rhombohedral GaAlAsSb [R3m], (0001)-plane biaxial strain: -2%
functional: LAK
volume: 26.5 Å³/atom